Calculated properties

Within DFT-r2SCAN, N6 Sr2 W2 Y1 [I4/mmm] is found to have a volume of 14 Å³/atom.
Within DFT-r2SCAN, Al3 B20 Ti7 [P6/mmm] is found to have a shear modulus G of 193 GPa and an elastic modulus of 456 GPa.
Li6 Mg1 Na6 O7 [R-3] was studied in r2SCAN+rVV10, where its theoretical minimum direct band gap equals 2.18 eV.
Within HSE06, as a correction to r2SCAN+rVV10, a (110) slab of As7 In8 Sb1 [F-43m] is found to have an E_vac − E_VBM (HSE06) of 5.08 eV and a depth of the HSE06 conduction band edge below the vacuum level at the most stable surface of 4.70 eV.
Co4 Mn9 O26 [P3c1] was studied in r2SCAN+U+rVV10, where its volume equals 11 Å³/atom.
Ca5 Li1 O9 V3 [P1] was studied in DFT-HSE06, where its maximum atomic magnetic moment μ_max equals 2.18 μB, its μ0M equals 0.11 T and its E(lowest non-FM order) − E(FM) equals -47 meV per magnetic atom.
The (100) surface of LaCoGe3 [I4mm] was studied in DFT-r2SCAN, where its H2 adsorption energy ΔE_ads in the molecular state from r2SCAN equals -0.66 eV.
zinc silicon arsenide [Pmc21] was studied in DFT-r2SCAN, where its density equals 4.70 g/cm³ and its cohesion energy equals 3.21 eV/atom. In experiments on ZnSiAs2 (chalcopyrite, I-42d), the density is 4.7 g/cm³.